First-principles data

When tetragonal La<sub>4</sub>Cu<sub>3</sub>O<sub>4</sub>S<sub>4</sub> (space group I-42m) is calculated with DFT-r2SCAN, the theoretical band gap E<sub>g</sub> is 0.00 eV.